DFT results

r²SCAN predicts that C bound to the Ti vacancy in TiN (space group No. 225) (1 N neighboring C, with off-lattice displacement of host N) has a shortest C-N interatomic distance of 1.30 Å, a C offset from the closest perfect-lattice N position (a vacancy) of 0.34 Å and a d(C–nearest vacant Ti site) of 2.5 Å.